Calculated properties

[PBEsol on r2SCAN+rVV10 geometries] unsupported (010) nanosheet comprising 6 cationic layers of orthorhombic Pca21-HfO2, polar axis c, 2×1 cell, bare, doped with 2 Al for Hf and 1 O vacancy per 53 Å² cell, dopants in the second cation layer at the face with the higher vacuum level before doping (remark: not checked against measurements): ΔE_sol vs. corundum and monoclinic HfO2 = 0.506 eV per Al, doping-induced shift in the vacuum-level offset (high-E_vac side minus low-E_vac side, as assigned before doping) = -0.38 eV
[PBEsol on r2SCAN+rVV10 geometries] free-standing wurtzite (P6_3mc) GaN(0001) slab with 7 cation layers, 2×2 lateral cell, 3 adsorbed OH⁻ on the positive polar face and 3 H⁺ on the negative one, 1 Al on Ga sites per 35 Å² in the first cation layer of the positive face (remark: not checked against measurements): solution energy (taking up wurtzite AlN and giving off wurtzite GaN) = -0.503 eV per Al
[PBEsol on r2SCAN+rVV10 geometries] slab model of the tetragonal ZrO2 (101) surface (P42/nmc, free-standing, 6 cation layers), bare, 1 Al_Zr + 1 F_O per 45 Å² cell in the first subsurface cation layer, hkl on a = 3.6, b = 3.6, c = 5.2 Å (remark: not checked against measurements): energy of solution per Al ion, corundum and HF taken up, monoclinic ZrO2 and H2O given off = 0.001 eV per Al, vacuum-level step change ΔΔE_vac (doped minus undoped, dopant side minus opposite side) = -0.04 eV
[LDA on r2SCAN+rVV10 geometries] isolated slab of 6 cation layers cut parallel to the (100) plane of β-Ga2O3 (space group C2/m), surface-doped with 1 Al for Ga per 35 Å² cell (outermost cation layer), 2×1, clean, cell for indices 12.2 × 3.0 × 5.8 Å (remark: not checked against measurements): solution energy (taking up corundum and giving off β-Ga2O3) = 0.400 eV per Al, vacuum-level step change ΔΔE_vac (doped minus undoped, dopant side minus opposite side) = -0.05 eV